Simulation summary

r2SCAN+SOC predicts that ThHg3 [#194] has a density of states within about 0.4 eV of the Fermi level of 0.559 states/eV per atom.

HSE06 hybrid DFT gives a freestanding sheet of TaMoS2Te2 a density of states within about 0.4 eV of the Fermi level of 0.397 states/eV per atom.